Relaxed structures from a DFT study of the aqueous cleavage of the Ta-O bond of TaO(OH)2-OTaO(OH)2 (a cluster model of Ta2O5) by acetic acid; 3 further explicit waters

They can include metastable forms and fragments. Learned potentials proposed many of the starting structures.

An intermediate (2 C, 14 H, 12 O and 2 Ta atoms, singlet), relaxed in B3LYP-D4 in a continuum of water:
30
pbc="F F F"
O -0.356 -4.133 2.695
Ta -0.321 -2.742 1.62
O 0.235 -1.327 2.794
O 1 -3.185 0.245
O -0.317 -0.653 -0.089
Ta 1.468 0.757 -0.26
O 1.263 0.936 1.698
O 1.128 0.763 -2.197
O 2.96 1.968 -0.337
O -2.042 1.245 0.275
C -1.35 2.246 0.005
C -1.94 3.628 -0.036
O -0.085 2.166 -0.26
O -2.146 -2.59 0.974
O -0.398 -1.569 -2.583
O 2.389 -0.899 -0.23
H 0.585 -0.474 2.422
H 1.475 -4.031 0.249
H 0.574 1.427 -2.634
H 3.375 2.249 -1.167
H 0.783 1.668 2.113
H -1.768 4.066 -1.032
H -1.419 4.266 0.695
H -3.014 3.607 0.183
H -0.473 -1.096 -0.973
H -2.837 -3.209 1.257
H 0.248 -0.846 -2.734
H 0.114 -2.388 -2.672
H -1.113 -0.056 0.083
H 1.982 -1.794 -0.105

An intermediate (2 C, 14 H, 12 O and 2 Ta atoms, singlet), relaxed in B3LYP-D4 in a continuum of water:
30
pbc="F F F"
O -0.652 -3.744 2.239
Ta -0.532 -2.463 0.823
O 0.206 -0.878 2.149
O 1.312 -2.68 0.427
O -0.21 -0.706 -0.672
Ta 1.828 0.856 -0.994
O 1.082 0.533 -2.798
O 3.136 1.99 -1.293
O 1.692 0.843 1.054
O -1.66 1.337 -0.292
C -0.961 2.361 -0.465
C -1.556 3.735 -0.325
O 0.289 2.313 -0.766
O -1.16 -3.506 -0.679
O -2.218 -1.552 1.093
O 2.766 -0.885 -0.868
H -0.481 -0.388 2.627
H 1.942 -2.058 -0.034
H 1.52 1.694 1.484
H 0.837 -0.169 1.725
H 1.424 1.049 -3.543
H -2.634 3.685 -0.131
H -1.362 4.314 -1.241
H -1.053 4.258 0.504
H -0.368 -1.026 -1.578
H -2.093 -3.511 -0.945
H -2.478 -0.621 1.031
H -1.46 -3.941 2.739
H -0.881 0.065 -0.527
H 3.727 -0.907 -0.747

The products' complex (2 C, 14 H, 12 O and 2 Ta atoms, singlet), relaxed in B3LYP-D4 in a continuum of water:
30
pbc="F F F"
O 1.112 0.757 -4.032
Ta -0.2 0.891 -2.624
O -1.527 1.126 -0.814
O -0.408 -0.934 -2.216
O 1.372 0.771 -1.078
Ta 0.287 -2.298 1.281
O -1.085 -2.992 2.494
O 1.797 -1.144 0.605
O 1.55 -3.706 1.798
O -0.844 -0.349 1.262
C -0.36 0.114 2.362
C -0.7 1.498 2.806
O 0.419 -0.645 2.996
O -1.789 1.056 -3.71
O 0.084 2.788 -2.345
O -0.389 -2.74 -0.311
H -1.679 2.034 -0.509
H -0.408 -1.623 -1.489
H 2.448 -0.805 1.238
H 2.379 -3.825 1.311
H -1.086 -2.824 3.448
H -0.377 1.672 3.839
H -0.183 2.205 2.137
H -1.78 1.672 2.7
H 1.516 0 -0.428
H -2.082 1.901 -4.085
H 1.357 -0.087 -4.441
H -1.301 0.584 -0.003
H 1.677 1.583 -0.647
H 0.2 3.321 -1.546

The reactants' complex (2 C, 14 H, 12 O and 2 Ta atoms, singlet), relaxed in B3LYP-D4 in a continuum of water:
30
pbc="F F F"
O 1.855 1.688 -0.08
Ta -1.169 -2.565 -1.696
O -2.97 -3.286 -1.958
O -0.672 -2.993 -0.045
O 0.082 -1.132 -2.154
Ta 1.063 0.361 -1.424
O 2.851 -0.313 -1.698
O 1.046 -0.885 0.451
O -0.652 1.126 -0.742
O 0.74 2.523 2.034
C 0.301 1.624 2.882
C -0.321 2.2 4.121
O 0.39 0.408 2.685
O 1.11 1.461 -3.015
O -0.329 -3.897 -2.848
O -2.369 -0.743 -1.298
H -3.683 -2.855 -2.451
H 3.664 -0.325 -1.176
H 0.825 -0.377 1.28
H -0.76 1.738 -0.001
H 2.811 1.634 0.062
H -0.691 1.404 4.777
H -1.147 2.871 3.837
H 0.427 2.809 4.653
H 0.347 1.978 -3.314
H -1.834 0.061 -1.002
H 0.601 -4.148 -2.74
H 1.194 2.12 1.189
H -3.173 -0.807 -0.759
H 0.461 -1.682 0.429
